Simulation summary

DFT-LDA run on zirconium tin sulfide Zr4SnS8 [R-3m], neutral S self-interstitial, pure-element reservoirs, 26-atom supercell (remark: doubtful: it includes the strain energy of another functional's geometry) finished: ΔE_f = 0.24 eV
GGA-PBEsol run on Rb2VF4 [I4/mmm], neutral F vacancy (next to 1 V), 28-atom cell, from the pure elements finished: ΔE_f = 5.92 eV
rVV10 run on silver rhodium chloride Ag2RhCl6 [R-3], neutral Ag vacancy, pure-element reservoirs, 36-atom supercell finished: ΔE_f = 1.29 eV
rSCAN run on MoSeTe [P6_3mc], neutral Se vacancy, pure-element reservoirs, 24-atom supercell (remark: doubtful: it includes the strain energy of another functional's geometry) finished: ΔE_f = 3.29 eV
GGA-PBEsol run on Zr2TaSe6, neutral Zr vacancy in a sheet, 36-atom cell, from the pure elements finished: ΔE_f = 4.79 eV
r2SCAN meta-GGA run on Mo2PtAl9 [R3], neutral Al-on-Mo antisite (next to 9 Al and 3 Pt), 48-atom cell, from the pure elements finished: ΔE_f = -0.76 eV
MACE-MPA-0 (machine-learned potential) run on intermetallic Co4Ni3Ag [P2/m], neutral antisite Ni on the Ag sublattice, pure-element reservoirs, 32-atom supercell finished: ΔE_f = -1.21 eV
MS1 run on Pt4SSe3Te4 [Pm], neutral antisite Pt on the Te sublattice (site 3 of 4), pure-element reservoirs, 24-atom supercell (remark: doubtful: it includes the strain energy of another functional's geometry) finished: ΔE_f = 1.53 eV
AM05 run on Sn2Pb2SSe3 [R-3m], neutral S vacancy, pure-element reservoirs, 32-atom supercell (remark: doubtful: it includes the strain energy of another functional's geometry) finished: ΔE_f = 2.18 eV
r2SCAN+SOC run on Ge5Si9C2 [Pmm2], neutral Ge vacancy (next to 2 C and 2 Si), pure-element reservoirs, 32-atom supercell (remark: doubtful: it includes the strain energy of another functional's geometry) finished: ΔE_f = 2.72 eV
GGA-PBEsol run on hafnium rhodium boride HfRh3B [Pm-3m], neutral Rh vacancy, pure-element reservoirs, 35-atom supercell finished: ΔE_f = 0.49 eV
GGA-PBEsol run on strontium magnesium platinum silicide SrMgPt2Si2 [P-3m1], neutral Mg self-interstitial, pure-element reservoirs, 54-atom supercell finished: ΔE_f = 1.90 eV
MACE-MPA-0 (machine-learned potential) run on intermetallic Au12Ag3Cu [P4/mmm], neutral Au vacancy (site 4 of 5), pure-element reservoirs, 32-atom supercell finished: ΔE_f = 0.59 eV
MS-PBEl run on Cd3Zn3S4Se2 [P1], neutral Se interstitial, 36-atom cell, from the pure elements (remark: doubtful: it includes the strain energy of another functional's geometry) finished: ΔE_f = 1.94 eV
HSE06 hybrid DFT run on YSc4Ir5 [P4/mmm], neutral Sc-on-Y antisite, 40-atom cell, from the pure elements (remark: doubtful: it includes the strain energy of another functional's geometry) finished: ΔE_f = -0.53 eV
GGA-PBEsol run on Nb8As3P5 [Cmm2], neutral antisite As on the P sublattice (site 2 of 3), pure-element reservoirs, 32-atom supercell finished: ΔE_f = 0.73 eV
GGA-PBEsol run on In8As7Sb [P-4m2], neutral antisite Sb on the As sublattice (site 3 of 3), pure-element reservoirs, 32-atom supercell finished: ΔE_f = 0.33 eV
HSE06 hybrid DFT run on scandium bismuth selenide Sc4BiSe2 [P2_1/m], neutral Bi vacancy, pure-element reservoirs, 28-atom supercell (remark: doubtful: it includes the strain energy of another functional's geometry) finished: ΔE_f = 3.12 eV
mBEEF run on intermetallic Sc2AgAl2 [P4/mbm], neutral Ag vacancy, pure-element reservoirs, 30-atom supercell (remark: doubtful: it includes the strain energy of another functional's geometry) finished: ΔE_f = 2.15 eV
r2SCAN+D3(BJ)-ATM run on Hg2Cd4SSe5 [R3], neutral Hg vacancy (site 2 of 2), pure-element reservoirs, 24-atom supercell finished: ΔE_f = 2.70 eV
SevenNet-0 (machine-learned potential) run on intermetallic Hf5Pt3 [P6_3/mcm], neutral Pt vacancy, Pt-rich limit, 32-atom supercell finished: ΔE_f = 3.33 eV
r2SCAN meta-GGA run on gold tin telluride AuSn3Te4 [R3m], neutral Te vacancy (site 3 of 4), pure-element reservoirs, 32-atom supercell finished: ΔE_f = 1.19 eV
r2SCAN+SOC run on calcium iridium silicide CaIr4Si2 [P4_2/mnm], neutral Ir vacancy, pure-element reservoirs, 28-atom supercell finished: ΔE_f = 1.81 eV
PET-OMat-S (machine-learned potential) run on Sn2Ge5Si [Cm], neutral Si vacancy, pure-element reservoirs, 32-atom supercell finished: ΔE_f = 1.25 eV